{"formula": "tetragonal BaSrCaWO6", "sg": "I-4", "xc": "HSE06", "theoretical Eg^dir [eV]": 4.56, "theoretical Eg (with SOC) [eV]": 4.54, "ρ_calc [g/cm3]": 6.32, "formation energy with respect to competing phases [meV per atom]": 15}
{"formula": "orthorhombic Cu2HgSiSeS3", "sg": "Pmn2_1", "xc": "HSE06", "theoretical Eg^dir [eV]": 1.50, "theoretical Eg (with SOC) [eV]": 1.50}
{"formula": "orthorhombic Ga3SiCN3", "sg": "Pmn2_1", "xc": "r2SCAN", "theoretical Eg^dir [eV]": 2.70}
{"formula": "g-C3N4", "sg": "P-6m2", "case": "no spin", "xc": "r2SCAN", "theoretical Eg^dir [eV]": 1.82}
{"formula": "orthorhombic Bi2SeS2", "sg": "Pnma", "xc": "rev-vdW-DF2", "theoretical Eg^dir [eV]": 1.15}
{"formula": "tetragonal CuHg2InSe4", "sg": "I-42m", "xc": "HSE06+D3", "theoretical Eg^dir [eV]": 0.37, "theoretical Eg (with SOC) [eV]": 0.27, "ρ_calc [g/cm3]": 7.19, "formation energy with respect to competing phases [meV per atom]": 4}
{"formula": "orthorhombic KGe2N3", "sg": "Cmc2_1", "xc": "HSE06", "theoretical Eg^dir [eV]": 3.33, "theoretical Eg (with SOC) [eV]": 3.33}
{"formula": "tetragonal ordered Mg0.2Zn0.8Te", "sg": "I-4", "xc": "HSE06", "theoretical Eg^dir [eV]": 2.50, "theoretical Eg (with SOC) [eV]": 2.19}